Calculated properties

Calculations on Sc6FeZn5 (C2/m) with vdW-DF3-opt1 yield a N(E) within ~0.4 eV of EF of 0.702 states/eV per atom. With GGA-PBEsol, we obtain for an In atom occupying a Na lattice site (InNa) in F4 Li1 Na2 (Fd3̄m) (12.5% In) a N(E) within ~0.4 eV of EF of 1.246 states/eV per atom. With HISS, we obtain for Zr2Ta3Ir (P63/mmc) a N(E) within ~0.4 eV of EF of 0.426 states/eV per atom. With OFR2, we obtain for La2Pt3AgGe4 (P-4m2) a N(E) within ~0.4 eV of EF of 0.461 states/eV per atom. Calculations on a Sb atom occupying an Al lattice site (SbAl) (6-fold site) in Al3 Cu2 (P3̄m1) (1 in 18) with r2SCAN+D3(BJ) yield a N(E) within ~0.4 eV of EF of 0.247 states/eV per atom. Calculations on a Pt atom occupying a Ni lattice site (PtNi) in C15 CeNi₂ (1 in 16) with LDA yield a N(E) within ~0.4 eV of EF of 2.359 states/eV per atom. Calculations on a neutral Nb-on-Ta antisite (NbTa) in Mo5 Nb4 Ta1 (P4/mmm) (40-atom cell) with BEEF-vdW yield a N(E) within ~0.4 eV of EF of 0.741 states/eV per atom. With vdW-DF2, we obtain for In2AlAs2Sb (C2/m) a N(E) within ~0.4 eV of EF of 0.455 states/eV per atom. With BEEF-vdW, we obtain for a neutral Ag vacancy (VAg) in Ag1 Cu7 (Cmmm) (32-atom cell) a N(E) within ~0.4 eV of EF of 0.294 states/eV per atom. Calculations on a neutral La-on-Al antisite (LaAl) (5-fold site) in Ag4 Al3 La2 Zn1 (C222) (30-atom cell) with vdW-DF2 yield a N(E) within ~0.4 eV of EF of 0.638 states/eV per atom. Calculations on a Bi atom occupying a Cu lattice site (BiCu) in orthorhombic Cu₂GeSe₃ (1 in 10) with SG4 (remark: doubtful: the average over energy may be far from the value at the Fermi level itself, and can even change the other way) yield a N(E) within ~0.4 eV of EF of 0.228 states/eV per atom. Calculations on Se3 Ta2 Te1 (P6̄m2) with LDA yield a N(E) within ~0.4 eV of EF of 0.752 states/eV per atom. Calculations on As1 Bi2 La1 Te1 Y3 (C2/m) with HSE yield a N(E) within ~0.4 eV of EF of 0.274 states/eV per atom and an alloy formation enthalpy from the P2/m parent compounds La₄Bi₂AsTe and Y₄Bi₂AsTe of 26.21 meV per atom. With GGA-PBEsol, we obtain for a neutral Ag-on-Mo antisite (AgMo) in Ag1 Al1 Mo3 Nb3 (R3) (32-atom cell) a N(E) within ~0.4 eV of EF of 0.911 states/eV per atom. With GGA-PBEsol, we obtain for a neutral Ta vacancy in Ta2MnSe4 (P-1) (28-atom cell) a N(E) within ~0.4 eV of EF of 0.438 states/eV per atom, a cell spin magnetic moment of 0.043 Bohr magnetons and a maximum site-projected spin moment of 3.846 Bohr magnetons. With HISS, we obtain for a neutral Sc vacancy (VSc) in Ga8 Rh1 Sc2 (P4/mmm) (33-atom cell) a N(E) within ~0.4 eV of EF of 0.279 states/eV per atom. Calculations on a neutral Cu vacancy (VCu) (9-fold site) in Cu3 Sr5 (Fmmm) (32-atom cell) with r²SCAN yield a N(E) within ~0.4 eV of EF of 0.721 states/eV per atom. With r²SCAN, we obtain for a Na atom occupying a Zr lattice site (NaZr) in C5 Ti4 Zr2 (C2/m) (1 in 6) a N(E) within ~0.4 eV of EF of 0.366 states/eV per atom. Calculations on a neutral Pd-on-Sn antisite in YPd5Sn (P4/mmm) (28-atom cell) with GGA-PBEsol yield a N(E) within ~0.4 eV of EF of 0.508 states/eV per atom. With GGA-PBEsol, we obtain for Ti16FeCo15 (Fm-3m) a N(E) within ~0.4 eV of EF of 1.073 states/eV per atom, a spin polarization near EF of 14.75 % and a maximum site-projected spin moment of 0.924 Bohr magnetons. Calculations on a Fe atom occupying an Ir lattice site (FeIr) (next to 7 Ir and 5 Ti) in Ir2 Ti1 (C2/m) (1 in 24) with GGA-PBEsol yield a N(E) within ~0.4 eV of EF of 0.636 states/eV per atom, a spin polarization near EF of -3.88 %, a cell spin magnetic moment of 1.324 Bohr magnetons and a maximum site-projected spin moment of 1.629 Bohr magnetons. With HSE, we obtain for I substituting for Se in MgAgSe2O6 (C2/m) (1 in 6) a N(E) within ~0.4 eV of EF of 0.030 states/eV per atom. Calculations on Ag1 Cs1 F3 (Cmmm) with r²SCAN yield a N(E) within ~0.4 eV of EF of 0.268 states/eV per atom. With vdW-DF3-opt2, we obtain for a Ni atom occupying a Pd lattice site (NiPd) in Ag1 In1 Pd1 Rh1 (F4̄3m) (1 in 8) a N(E) within ~0.4 eV of EF of 0.378 states/eV per atom. Calculations on a neutral Pd self-interstitial (Pdᵢ) in Pd2 Se3 Sn1 (P3̄) (36-atom cell) with r²SCAN yield a N(E) within ~0.4 eV of EF of 0.489 states/eV per atom. With optB88-vdW, we obtain for a neutral B interstitial in BaPtCu (P-6m2) (24-atom cell) a N(E) within ~0.4 eV of EF of 0.426 states/eV per atom. With HISS, we obtain for Ga16 Ni1 Pt11 Sr4 (I4mm) a N(E) within ~0.4 eV of EF of 0.307 states/eV per atom. Calculations on a Cl atom occupying a Te lattice site (ClTe) in 1T-SiTe₂ (1 in 18) with r2SCAN+D3(BJ) yield a N(E) within ~0.4 eV of EF of 0.326 states/eV per atom. With GGA-PBEsol, we obtain for Al3 Ge1 Sc2 Si1 (Cm) a N(E) within ~0.4 eV of EF of 0.307 states/eV per atom, a modulus of rigidity (Hill average) of 70.77 GPa, an aggregate Young's modulus Y (VRH) of 170.7 GPa, an ω_max(Γ) of the simulation cell of 384.2 cm^-1, an alloy formation enthalpy from the C2/m parent compounds Sc₂Al₃Ge₂ and Sc₂Al₃Si₂ of 3.005 meV per atom and a νH of 0.206. Calculations on Cl substituting for S (site 4 of 5) in Hf2TaS5Te (P3m1) (1 in 20) with rVV10 yield a N(E) within ~0.4 eV of EF of 0.431 states/eV per atom. Calculations on a neutral Si interstitial in FeB-type HfSi (Pnma) (32-atom cell) with GGA-PBEsol yield a N(E) within ~0.4 eV of EF of 0.341 states/eV per atom. Calculations on Ge5Se3S3 (Cm) with GGA-PBEsol yield a N(E) within ~0.4 eV of EF of 0.386 states/eV per atom and an alloy formation enthalpy from the C2/m parent compounds Ge₅Se₆ and Ge₅S₆ of 7.946 meV per atom.